rhombohedral La₂ScAlO₆ [R3̄, no. 148], uniaxial strain ∥ [11̄00]: +1%, transverse dimensions constant by DFT (PBE) -> calculated band gap E_g 4.09 eV
monoclinic RuRh [C2/m, no. 12], biaxial ε_∥ = +1.6%, (100) plane by PET-MAD-S 1.6 (machine-learned potential) -> strain-induced change in total energy 12.10 meV/atom, mean in-plane normal stress in the tension-positive convention 8.634 GPa
B4NP2As [Amm2], at 4 GPa by AM05 -> volume per atom 10.4 Å^3/atom
CeCo2Ga2 [I4/mmm] by PET-OMat-S (machine-learned potential) -> c44 33.66 GPa